Within PET-OMat-S (machine-learned potential), scandium manganese titanium oxide (Sc₂MnTiO₆) (R3) is found to have a shear modulus (Hill average) of 68.08 GPa, a Young's modulus (Hill average) of 178.4 GPa, an elastic constant C11 of 278.9 GPa, an elastic constant C12 of 139.2 GPa, an elastic constant C13 of 95.02 GPa and an elastic constant C33 of 218.1 GPa.

Ti2Ag5 (I4/mmm) was studied in PET-OMat-S (machine-learned potential), where its volume equals 17.6 Å³/atom.

intermetallic Y₄PdAu₂Zn (R3̄m) was studied in HSE06 hybrid DFT, where its calculated band gap equals 0.00 eV.

Se₃SnTe₅Ti₃ (P3m1) was studied in HSE06 hybrid DFT (remark: doubtful: it includes the strain energy of another functional's geometry), where its formation energy equals -0.65 eV/atom.

vanadium nitride (V₄N) (Pm3̄m) was studied in HSE06 hybrid DFT, where its density of states within about 0.2 eV of the Fermi level equals 0.674 states/eV per atom.

Al₂S₂Se₃ (Cm) was studied in HSE06 hybrid DFT, where its electron effective mass equals 0.61 m_e.

Cu₃NO₄ (P3̄m1) was studied in r2SCAN+D3(BJ) (remark: doubtful), where its formation energy equals -0.12 eV/atom.

CaBi2SnO6 (R3) was studied in DD-r2SCANH, where its calculated smallest direct gap equals 4.777 eV.

Within DFT (PBEsol), intermetallic MnFe₃Co (I4mm) is found to have a density of 8.560 g/cm³, a mean distance to the nearest neighbour of 2.409 Å, a lattice constant a of 2.790 Å, a lattice constant c of 14.03 Å and a mean distance from the Co site to its 14 nearest neighbours of 2.584 Å.

Within r2SCAN meta-GGA, CsAsCl6 (F-43m) (on the lattice of CsVCl6) is found to have a shear modulus (Hill average) of 2.95 GPa, a Young's modulus (Hill average) of 7.88 GPa, an elastic constant C11 of 10.02 GPa, an elastic constant C12 of 6.87 GPa and an elastic constant C44 of 4.48 GPa.

Within DFT (PBEsol), calcium palladium oxide (Ca₄PdO₆) (R3̄c) is found to have an electron effective mass of 1.72 m_e.

Bi-IV ([010] axis strained uniaxially by -3%) was studied in DFT (PBEsol), where its longest distance from Bi to its first shell of neighbours equals 3.750 Å and its mean transverse strain equals 1.109 %.